DFT results

Compound & Space group & Functional & Result \\
\hline
SnHfSi2O8 & Cmm2 & DFT-r2SCAN & mass density 6.697 g/cm³; average nearest-neighbor distance ⟨d_NN⟩ 1.831 Å; lattice parameter a 6.304 Å; unit-cell parameter b 6.370 Å; lattice constant c 5.944 Å; mean distance d_avg of the 6 nearest atoms from the Hf site 2.054 Å \\
BaBi & P-62m & DFT-r2SCAN & mass density 6.246 g/cm³; average nearest-neighbor distance ⟨d_NN⟩ 3.355 Å; lattice parameter a 9.501 Å; lattice constant c 7.066 Å; average first-shell bond length around the Bi site 3.096 Å \\
MgTlP & P4/nmm & DFT-r2SCAN & mass density 5.985 g/cm³; mean distance d_avg of the 9 nearest atoms from the P site 3.034 Å \\
Ta4Nb3W & P4/mmm & DFT-r2SCAN & mass density 13.91 g/cm³; average nearest-neighbor distance ⟨d_NN⟩ 2.831 Å; lattice parameter a 3.277 Å; lattice constant c 13.19 Å; mean distance d_avg of the 8 nearest atoms from the W site 2.802 Å \\
ZrPb & Cmcm & DFT-r2SCAN & mass density 9.979 g/cm³; average nearest-neighbor distance ⟨d_NN⟩ 2.995 Å; lattice parameter a 4.206 Å; unit-cell parameter b 10.99 Å; lattice constant c 4.297 Å; mean distance d_avg of the 9 nearest atoms from the Pb site 3.124 Å \\
Mg3PbSe4 & Pmmm & DFT-r2SCAN & mass density 5.360 g/cm³; average nearest-neighbor distance ⟨d_NN⟩ 2.766 Å; lattice parameter a 3.970 Å; unit-cell parameter b 5.775 Å; lattice constant c 8.052 Å; mean distance d_avg of the 6 nearest atoms from the Mg site 2.815 Å \\
ordered AgCa0.5Sr0.5Cl3 & R3 & DFT-r2SCAN & mass density 3.434 g/cm³; average nearest-neighbor distance ⟨d_NN⟩ 2.713 Å; lattice parameter a 6.984 Å; lattice constant c 19.10 Å; mean distance d_avg of the 6 nearest atoms from the Sr site 2.897 Å \\
BaZn3Al4 & P4/mmm & DFT-r2SCAN & mass density 4.537 g/cm³; average nearest-neighbor distance ⟨d_NN⟩ 2.711 Å; lattice parameter a 4.368 Å; lattice constant c 8.465 Å; mean distance d_avg of the 16 nearest atoms from the Ba site 3.451 Å \\